With PBEsol on HSE06 geometries, we obtain for a Fe-for-Al substitution (FeAl) in corundum (Al2O3) (charge +2, spin 3/2, about C3 symmetry, nucleus: Al with 6 O at 1.85 to 1.95 Å, 3.3 Å from the atom with the most spin, mean of 3 alike) (remark: the isotropic part lacks core polarization) an isotropic ²⁷Al hyperfine coupling a of -0.19 MHz and an axial ²⁷Al hyperfine coupling b (A∥ = a + 2b) of 0.74 MHz.
Calculations on a C-for-Al substitution (CAl) in wurtzite AlN (space group P6_3mc, No. 186) (charge +2, spin 1/2, about Cs symmetry, nucleus: Al with 4 N at 1.89 to 1.90 Å, 4.61 Å from the atom with the most spin, mean of 2 alike) with PBEsol on HSE06 geometries (remark: the isotropic part lacks core polarization) yield an isotropic ²⁷Al hyperfine coupling a of 4.28 MHz and an axial ²⁷Al hyperfine coupling b (A∥ = a + 2b) of 1.54 MHz.